DFT results

[revPBE] ZrVP (Pnma), (100) surface, 6.6 Å film: density of states within about 0.2 eV of the Fermi energy = 0.757 states/eV per atom
[PBE] Ge5 Pb1 (C2/m), (001) face, d_slab = 9.8 Å: density of states within about 0.2 eV of the Fermi energy = 0.340 states/eV per atom
[vdW-DF-C09] Pd2 Pt3 (C2/m): density of states within about 0.2 eV of the Fermi energy = 1.779 states/eV per atom
[r2SCAN] Mo1 Na1 O2 (R-3m), (11-20) face, d_slab = 7.1 Å: density of states within about 0.2 eV of the Fermi energy = 0.188 states/eV per atom
[WC] Au1 In2, (110) film, t ≈ 9 Å, outermost Au atoms replaced with Pt: density of states within about 0.2 eV of the Fermi energy = 0.450 states/eV per atom
[optB86b-vdW] Nb1 S4 W1 (Cm), sheet, 2-layer: density of states within about 0.2 eV of the Fermi energy = 0.466 states/eV per atom
[r²SCAN+rVV10] Ge1 Pt2 Si1, (100) film, thickness ≈ 10 Å, indexed as {110} in the underlying tetragonal cell: density of states within about 0.2 eV of the Fermi energy = 0.174 states/eV per atom
[PBE] L10 NiPt (P4/mmm), (110) face, d_slab = 11.5 Å: density of states within about 0.2 eV of the Fermi energy = 1.508 states/eV per atom, degree of spin polarisation around EF = -56.08 %, max. atomic spin moment ms = 0.813 μB
[PBEsol] rock-salt hafnium carbide (Fm-3m): density of states within about 0.2 eV of the Fermi energy = 0.145 states/eV per atom
[LDA] HfTiN2 (P4/mmm), (110) surface, 4.3 Å film: density of states within about 0.2 eV of the Fermi energy = 0.512 states/eV per atom
[r2SCAN] MoPt2-type VPt2 (Immm), (001) face, d_slab = 4.2 Å: density of states within about 0.2 eV of the Fermi energy = 1.653 states/eV per atom
[PBEsol] layered LiTiO2 (R-3m): density of states within about 0.2 eV of the Fermi energy = 0.393 states/eV per atom, Fermi velocity averaged over the Fermi surface = 3.892 10⁵ m/s
[r2SCAN] ε-dititanium nitride (P4_2/mnm), (100) face, d_slab = 14.9 Å: density of states within about 0.2 eV of the Fermi energy = 0.707 states/eV per atom
[r2SCAN] Fe1 Li1 S1 Se1 (P3m1), (11-20) face, d_slab = 8.8 Å (remark: doubtful): density of states within about 0.2 eV of the Fermi energy = 0.529 states/eV per atom
[PBE] ZrTi2N3 (P-3m1), (10-10) surface, 10.7 Å film: density of states within about 0.2 eV of the Fermi energy = 0.480 states/eV per atom
[PBE] Fe2PtPd (Pmmm), (110) surface, 4.4 Å film: density of states within about 0.2 eV of the Fermi energy = 0.869 states/eV per atom, degree of spin polarisation around EF = -64.86 %, max. atomic spin moment ms = 3.048 μB
[LDA (VWN)] PtCdSb3 (I4mm): density of states within about 0.2 eV of the Fermi energy = 0.509 states/eV per atom
[PBEsol] Nb2RhGa (Pmmm), (110) surface, 9.3 Å film: density of states within about 0.2 eV of the Fermi energy = 0.701 states/eV per atom
[PBE] Ge1 Si1 W1, (100) film, t ≈ 8 Å, outermost Ge atoms replaced with Pd: density of states within about 0.2 eV of the Fermi energy = 0.699 states/eV per atom
[BLYP] Al2 Ni1 Zn1 (P2_1/m), (100) face, d_slab = 18.6 Å: density of states within about 0.2 eV of the Fermi energy = 0.385 states/eV per atom
[PBE] Ge2 Ni1 Zr1 (Pmn2_1), (100) face, d_slab = 5.9 Å: density of states within about 0.2 eV of the Fermi energy = 0.586 states/eV per atom
[BLYP] gallium bismuthide (GaBi) (P4/nmm), (100) face, d_slab = 11.7 Å: density of states within about 0.2 eV of the Fermi energy = 0.484 states/eV per atom
[PBEsol] Ir1 Ru1 (R-3m), (11-20) face, d_slab = 8.1 Å: density of states within about 0.2 eV of the Fermi energy = 1.376 states/eV per atom
[PBE] Mg2 Pt1 Si1 (P6_3/mmc): density of states within about 0.2 eV of the Fermi energy = 0.221 states/eV per atom
[LDA] orthorhombic manganese phosphide (Pnma), (001) face, d_slab = 11.7 Å: density of states within about 0.2 eV of the Fermi energy = 0.690 states/eV per atom, degree of spin polarisation around EF = -23.05 %, max. atomic spin moment ms = 2.156 μB
[PBE+D3(BJ)] Nb3 S4 Se2 (P1): density of states within about 0.2 eV of the Fermi energy = 0.856 states/eV per atom
[PBE] CoNiSi2 (P21): density of states within about 0.2 eV of the Fermi energy = 0.418 states/eV per atom
[WC] Mo2 Nb1 Ti1 (Imm2), (010) face, d_slab = 8.8 Å: density of states within about 0.2 eV of the Fermi energy = 1.094 states/eV per atom
[PBEsol] dicalcium nitride (Ca2N), (11-20) film, t ≈ 9 Å, outermost Ca atoms replaced with Mg: density of states within about 0.2 eV of the Fermi energy = 0.359 states/eV per atom
[r2SCAN] Ni2In3 (P-3m1), (0001) surface, 5.4 Å film: density of states within about 0.2 eV of the Fermi energy = 0.682 states/eV per atom
[r²SCAN+rVV10] FeB-type hafnium monosilicide: density of states within about 0.2 eV of the Fermi energy = 0.199 states/eV per atom
[revPBE] cadmium oxide (CdO), (001) film, t ≈ 12 Å, outermost Cd atoms replaced with Cu: density of states within about 0.2 eV of the Fermi energy = 0.702 states/eV per atom